{"compound": "La2GeBr2", "space_group": "P-3m1", "method": "HSE06+D3", "CBM effective mass [m0]": 0.35}
{"compound": "CrAs₂Se₆", "space_group": "R3, rhombohedral", "system": "(0001)-plane biaxial strain: +1.6%", "method": "rev-vdW-DF2", "cell volume per atom [Å³/atom]": 26.5}
{"compound": "Rb₄CuAu₃O₈", "space_group": "Cm, monoclinic", "system": "1 GPa", "method": "DFT-PBEsol", "remark": "doubtful: two programs disagree under PBEsol", "computed band gap Eg [eV]": 0.64}
{"compound": "CsTlIn₂ICl₃", "space_group": "P1, triclinic", "system": "P1-ordered, unlike-pair fraction 45%", "method": "PET-MAD-S 1.6 (machine-learned potential)", "formation enthalpy [eV atom⁻¹]": -1.26}
{"compound": "CrPSiO", "space_group": "Pmc21", "method": "DFT-PBEsol", "remark": "not the ground state", "cell volume per atom [Å³/atom]": 16.1}
{"compound": "Nb₃TiB₂Sn₂", "space_group": "P3m1, trigonal", "system": "with the lattice vectors of Nb₃TiC₂Sn₂", "method": "PBEsol+SOC", "N(E) within ~0.2 eV of EF [states/eV per atom]": 0.471}
{"compound": "SrPdBr₆", "space_group": "R3̄, rhombohedral", "method": "DFT (LDA)", "computed minimum direct band gap [eV]": 0.892}
{"compound": "chalcopyrite CuAlTe₂", "method": "DFT-PBEsol", "CBM effective mass [m0]": 0.10}
{"compound": "GaBP2", "space_group": "P-4m2", "method": "DFT-r2SCAN", "hole effective mass (harmonic mean over directions) [m0]": 0.244, "Hill-averaged shear modulus GH [GPa]": 91.02, "Hill-averaged Young's modulus [GPa]": 217.7, "elastic modulus C11 [GPa]": 247.7, "elastic modulus C12 [GPa]": 32.16}
{"compound": "WN₂", "space_group": "R3̄m, rhombohedral", "method": "DFT-PBEsol", "θD from elastic constants [K]": 397.6}
{"compound": "Sr₂Cu₂MgO₂Se₂", "space_group": "I4/mmm, tetragonal", "method": "DFT-PBEsol", "bulk modulus [GPa]": 81}
{"compound": "Ti₂InN", "space_group": "P6₃/mmc, hexagonal", "method": "DFT (LDA)", "remark": "doubtful: it includes the strain energy of another functional's geometry", "formation enthalpy [eV atom⁻¹]": -1.36}
{"compound": "GdPdGa", "space_group": "P-62m", "method": "DFT-r2SCAN", "N(E) within ~0.2 eV of EF [states/eV per atom]": 0.638, "spin polarization near the Fermi level [%]": -0.07, "maximum atom-resolved spin moment [Bohr magnetons]": 7.156}
{"compound": "La3NbO7", "space_group": "Cmcm", "system": "+1.2% shear strain between [001] and [100]", "method": "DFT-HSE06", "computed minimum direct band gap [eV]": 4.607, "E_strain [meV/atom]": 0.620, "shearing stress (τ) [GPa]": 1.117}
{"compound": "SnC", "space_group": "R3m, rhombohedral", "method": "DFT-r2SCAN", "cell volume per atom [Å³/atom]": 16.1}
{"compound": "HfSi", "space_group": "F4̄3m, cubic", "method": "DFT (LDA)", "energy per atom referenced to the Pnma structure [meV/atom]": 1525}